Simulation summary

1. orthorhombic LaInO₃, O vacancy hopping, ion charge: -2, path: the easiest: r²SCAN on a learned potential's paths migration barrier 0.54 eV
2. orthorhombic ordered Ga₀.₂₅Al₀.₇₅N (space group Pmn2₁, no. 31), Al-site Si (Si_{Al}), 2a site (0, 0.83, 0.5), most favorable growth conditions for the defect: r²SCAN with HSE06 band edges formation energy with Fermi level in mid gap -0.24 eV
3. rhombohedral CaMnF₆ (space group R3̄, no. 148), (011̄2)-oriented surface, F-terminated, with 2 F beneath: r²SCAN+U filled surface states above valence top 0.36 eV, tensile surface stress averaged over directions 0.2 N/m
4. Sr2PtSbO6 (space group C2/m), (20-1) surface, ending in half a plane of O over half a plane of Sb, half a plane of O and Sr, from the bulk band edges: hybrid DFT (HSE06) electron affinity 4.89 eV
5. trigonal RbK₂TbV₂O₈ (space group P3̄m1, no. 164), (011̄2)-oriented surface, O-terminated, with KO beneath, from the bulk band edges: hybrid DFT (HSE06) (remark: 4f levels left out) ionization potential 7.47 eV
6. Y6WO12 (space group R-3), interstitial H: DD-RSH-CAM transition level above valence band (+1/0) 4.15 eV, transition level below conduction band (+1/0) 1.64 eV, transition level above valence band (0/-1) 5.08 eV, transition level below conduction band (0/-1) 0.72 eV
7. monoclinic Cd₂Mn₃O₈ (space group C2/m, no. 12), (110)-oriented surface, O-terminated, with O and Cd beneath, from the bulk band edges: r²SCAN+U ionization potential 6.48 eV
8. monoclinic LaY₇O₁₂ (space group C2/c, no. 15), (001)-oriented surface, Y₄O₆-terminated, with O beneath and, on the other side, O-terminated, with YO, O and LaY beneath: DFT (r2SCAN) mean surface energy 1.25 J/m², filled surface states above valence top 0.28 eV, empty surface states below conduction bottom 0.78 eV, mean tensile surface stress averaged over directions 0.3 N/m